{"compound": "H_i near the a-HfO2/1L-WS2 interface", "system": "5.6 Å into the amorphous HfO2 from interface 2, bonded to 1 O at charge +1, bonded to 3 Hf at charge -1", "method": "HSE06+D3(BJ)", "remark": "one site in one model; one charge is only metastable; the H stays a proton, with its electrons on the stack's own atoms; its depth differs with its charge; this method missed its lab check", "+1/0 transition energy above the valence-band top of single-layer WS2 [eV]": 4.53, "ε(+1/0) below the CBM of monolayer WS2 [eV]": -2.46, "Fermi level above the amorphous HfO2 VBM at which charge states +1 and 0 have equal formation energy [eV]": 5.84, "energy from the +1/0 transition level up to the amorphous HfO2 CBM [eV]": -0.29}